Calculated properties

MACE-MPA-0 (machine-learned potential) gives monoclinic SnAuCu4 [C2, no. 5] an atomic volume of 14.7 Å3/atom.

HSE06 gives orthorhombic Lu4CaSrO8 [Amm2, no. 38] a calculated min. direct gap of 4.868 eV.

PBEsol gives Ta2B [I4/mcm] (+1.5% biaxial strain in the (001) plane) a density of states N(E) averaged over approximately E_F ± 0.2 eV of 0.485 states/eV per atom, a total energy per atom referenced to zero strain of 9.222 meV/atom and an average in-plane normal stress (+ tensile, − compressive) of 7.295 GPa.

PBEsol+SOC predicts that orthorhombic Ga4CuMnSc2 [Amm2, no. 38] has a net magnetic moment μ of 0.30 μ_B/atom.